DFT results

derived from the RPA on formation and cohesion (on r²SCAN's orbitals) predicts that zinc-blende BiGa has a compound formation energy per bismuth atom in the random phase approximation of 0.00 eV.